Calculated properties

crystal	space group	system	method	remark	result
titanite-type CaGe2O5	C2/c, #15	calcium-site rhenium, 25% Re-doped	DFT (r2SCAN)	-	cell length a 6.473 Å; unit cell dimension b 8.802 Å; lattice constant c 6.950 Å; average distance from the dopant site to its 7 nearest neighbors 2.410 Å; volume change per atom -0.753 %
hexagonal La2PdAs2	P63/mmc, #194	neutral arsenic on the palladium site, supercell size: 30 atoms, reference: pure elements	optB88-vdW	doubtful: it includes the strain energy of another functional's geometry	defect formation enthalpy ΔH_f 1.38 eV
monoclinic Co2Pt4CuAl(010)	Cm, #8	d_slab = 5.4 Å	DFT-PBEsol	-	density of states within about 0.2 eV of the Fermi energy 1.112 states/eV per atom; spin polarisation in the vicinity of the Fermi level -53.11 %; maximum local spin moment 1.960 μ_B
tetragonal Hf4CoAg(110)	P4/mmm, #123	d_slab = 8.9 Å	DFT-PBEsol	-	workfunction 3.90 eV
monoclinic Pb6Cd2SeTe7	Pm, #6	neutral lead on the cadmium site (next to 6 Te), supercell size: 32 atoms, reference: pure elements	hybrid DFT (HSE06)	doubtful: it includes the strain energy of another functional's geometry	defect formation enthalpy ΔH_f -0.10 eV
Y3ZnGa3Ge2	P-62m	-	HISS	-	density of states within about 0.2 eV of the Fermi energy 0.236 states/eV per atom
cubic YB6 (yttrium hexaboride)	Pm-3m, #221	yttrium-site magnesium, substitution level 1/8	hybrid DFT (HSE06)	-	density of states within about 0.4 eV of the Fermi energy 0.104 states/eV per atom
hexagonal NbCoSi	P-62m, #189	-	RPA@PBEsol	doubtful: it includes the strain energy of another functional's geometry	formation energy from the elements -0.59 eV/atom
monoclinic ZnCdO2	Cm, #8	-	DFT-PBEsol	-	bulk modulus B 123 GPa
InTaOBr4	C2	sheet, 1 layer	rVV10	-	mean nearest-neighbour distance 2.516 Å; out-of-plane distance between the outermost atoms 3.659 Å; cell length a 3.895 Å; unit cell dimension b 7.774 Å
tetragonal LaVNiP2	I-4m2, #119	lanthanum-site calcium, substitution level 1/5	hybrid DFT (HSE06)	-	substitution energy 1.02 eV
monoclinic CsH2N(010)	P21/m, #11	d_slab = 10.4 Å	DFT (LDA)	-	computed bandgap energy 1.67 eV
monoclinic Al3InAsSb3	Cm, #8	-	DFT (r2SCAN)	-	formation energy from the elements -0.32 eV/atom
tetragonal BaMgAsF	P4/nmm, #129	arsenic-site germanium, substitution level 1/8	AM05	doubtful	cell spin magnetic moment 0.332 μ_B; maximum local spin moment 0.075 μ_B
ScCoPdZn	F-43m	-	DFT (r2SCAN)	-	cell length a 6.117 Å
trigonal LiAg3Lu4Te8	P-3m1, #164	-	optB88-vdW	doubtful: it includes the strain energy of another functional's geometry	energy relative to the composition-weighted average of LiLuTe2 and AgLuTe2 in their P-3m1 forms 3.470 meV atom⁻¹